- an O vacancy with added 2 H near the interface of amorphous SiO2 on amorphous InGaZnO4, 2.2 Å into the amorphous InGaZnO4 from interface 2: r²SCAN (remark: one site in one model; the defect moves or rebonds away from this site; an unsure charge correction; a lower structure may be missing; the passivant doesn't stay bonded at the defect; a nearby site is lower; a lower state of another sort isn't counted; includes a wider rearrangement of the stack; not checked against measurements) BE (positive if bound) vs. 2 separate interstitial H 6.0 Å into a-InGaZnO₄, EF set at the a-InGaZnO₄ VBM 0.00 eV, Eb (positive = bound) vs. 2 isolated interstitial H atoms 6.0 Å into a-InGaZnO₄, EF at midgap of a-InGaZnO₄ 0.00 eV, binding energy (positive if bound) relative to 2 separate atoms of interstitial H 6.0 Å into the amorphous InGaZnO₄, Fermi level at the CBM of amorphous InGaZnO₄ 0.00 eV